Simulation summary

compound; symmetry; functional; electrons per atom (filled shells, Ni 3d); band centre from the Fermi level (filled shells, Ni 3d) [eV]
LaY2Ni9; R-3m, No. 166; DFT (r2SCAN); 8.8; -1.91